Computed values

formula	system	method	remark	potential energy (relative to the slab at rest and the projectile far away) [eV]
pristine Pt(111)	one impact of a neutral 4 eV Xe atom, incidence angle 45° from the surface normal, impact parameters 1.34 and 1.03 Å to two top-layer Pt atoms, slab at 0 K, at peak force on the projectile	r²SCAN	not checked against measurements; one trajectory, not a mean	1.72
clean Si(100) surface with the p(2×2) buckled-dimer reconstruction	one impact of a neutral 50 eV Ar atom, incident at 75° from the normal, on a line that passes 1.56 Å from Si at the top and 1.55 Å from Si 0.7 Å below the top, slab at 0 K, at the moment of the greatest force on the projectile	r²SCAN	not checked against measurements; one trajectory, not a mean	4.23
pristine Ru(0001)	one impact of a neutral 5 eV O atom, 0° off normal, aimed 0.1 Å from the uppermost Ru, initial line of flight 0.10 Å from top Ru and 1.48 Å from Ru at depth 2.0 Å, T<sub>sub</sub> = 0 K, at the time step with the largest force on the projectile	r²SCAN+rVV10 on r²SCAN geometries	not checked against measurements; one trajectory, not a mean	4.09
pristine W(100)	one impact of a neutral 25 eV He atom, incident along the normal, on a line that passes 0.70 Å from W at the top and 1.64 Å from W 1.5 Å below the top, slab at 0 K, at the moment of the greatest force on the projectile	PBEsol on r²SCAN geometries	not checked against measurements; one trajectory, not a mean	14.69
fluorinated monoclinic HfO<sub>2</sub>(-111) surface with 18.3 F atoms per nm²	one impact of a neutral 15 eV Ar atom, incident along the normal, on a line that passes 1.14 Å from F 1.0 Å above the top and 1.30 Å from Hf 0.5 Å below the top, slab at 0 K, at the moment of the greatest force on the projectile	r²SCAN+rVV10 on r²SCAN geometries	not checked against measurements; one trajectory, not a mean	3.67
(0001) plane of graphite	one impact of a neutral 48 eV Ar atom, incident along the normal, on a line that passes 0.08 Å from C at the top and 1.36 Å from C at the top, slab at 0 K, at the moment of the greatest force on the projectile	RPBE on r²SCAN geometries	not checked against measurements; one trajectory, not a mean	22.31
bare p(2×2)-reconstructed Si<sub>0.5</sub>Ge<sub>0.5</sub>(100) surface with buckled dimers	one impact of a neutral 50 eV Ar atom, incident at 75° from the normal, on a line that passes 1.98 Å from Ge at the top and 1.95 Å from Si 0.9 Å below the top, slab at 0 K, at the moment of the greatest force on the projectile	HSE06 on r²SCAN geometries	not checked against measurements; one trajectory, not a mean	4.21
rearranged form of amorphous SiO2 with F	one impact of a neutral 35 eV Ar atom, incident along the normal, aimed at a point 0.1 Å from the middle of the widest gap between the top atoms, on a line that passes 1.84 Å from F 0.5 Å below the top and 1.56 Å from O 1.2 Å below the top, slab at 0 K, at the moment of the greatest force on the projectile	r²SCAN	not checked against measurements; one trajectory, not a mean; a learned potential made the glass	17.03
single-layer MoS<sub>2</sub> nanosheet	one impact of a neutral 75 eV Ar atom, incident along the normal, aimed at a point 0.1 Å from the middle of the widest gap between the top atoms, on a line that passes 1.73 Å from S at the top and 1.87 Å from S at the top, slab at 0 K, at the moment of the greatest force on the projectile	PBEsol on r²SCAN geometries	not checked against measurements; one trajectory, not a mean	11.90
GaN(0001), with three Cl for every four top Ga atoms	one impact of a neutral 25 eV Ne atom, incident along the normal, on a line that passes 1.42 Å from Cl 1.8 Å above the top and 0.16 Å from Ga 0.1 Å below the top, slab at 0 K, at the moment of the greatest force on the projectile	r²SCAN+rVV10 on r²SCAN geometries	not checked against measurements; one trajectory, not a mean	10.10
pristine Mo(110)	one impact of a neutral 5 eV Cl atom, 0° off normal, aimed 0.1 Å from the uppermost Mo, initial line of flight 0.10 Å from top Mo and 1.47 Å from Mo at depth 2.1 Å, T<sub>sub</sub> = 0 K, at the time step with the largest force on the projectile	r²SCAN+rVV10 on r²SCAN geometries	not checked against measurements; one trajectory, not a mean	3.29
bare Cu(111)	one impact of a neutral 35 eV Ar atom, incident along the normal, aimed at a point 0.1 Å from the highest Cu atom, on a line that passes 0.10 Å from Cu at the top and 1.36 Å from Cu 2.1 Å below the top, slab at 0 K, at the moment of the greatest force on the projectile	r²SCAN+rVV10 on r²SCAN geometries	not checked against measurements; one trajectory, not a mean	22.54